Simulation summary

Task: estimate the B3LYP-D4/C-PCM with no outer waters result for aqueous [Ni(C2H7NO)(H2O)4]²⁺ (octahedral, triplet, ligand bound by 1 alcohol OH and 1 amine N, protonated at coordinated alcohol O; ligand, in any protonation state: ethanolamine).
Answer: bond length from Ni to the ligand's amine N 2.071 Å, bond length from Ni to the ligand's alcohol OH 2.103 Å, shortest bond length from Ni to water 2.092 Å and longest bond length from Ni to water 2.108 Å

Q: What does B3LYP-D4/C-PCM with no outer waters give for aqueous [Ni(NH2OH)(H2O)5]²⁺ (octahedral, triplet, ligand bound by 1 amine N, protonated at O on N; ligand, in any protonation state: hydroxylamine)?
A: The bond length from Ni to the ligand's amine N is 2.086 Å, the shortest bond length from Ni to water is 2.092 Å and the longest bond length from Ni to water is 2.100 Å.

Q: What does B3LYP-D4/C-PCM with no outer waters give for aqueous [Ni(C2H8N2)(H2O)4]²⁺ (octahedral, triplet, ligand bound by 2 amine N; ligand, in any protonation state: ethylenediamine)?
A: The bond length from Ni to the ligand's amine N is 2.084 Å, the shortest bond length from Ni to water is 2.123 Å and the longest bond length from Ni to water is 2.129 Å.

Task: estimate the B3LYP-D4/C-PCM with no outer waters result for aqueous [Ni(N2H4)(H2O)5]²⁺ (octahedral, triplet, ligand bound by 1 amine N; ligand, in any protonation state: hydrazine).
Answer: bond length from Ni to the ligand's amine N 2.088 Å, shortest bond length from Ni to water 2.096 Å and longest bond length from Ni to water 2.104 Å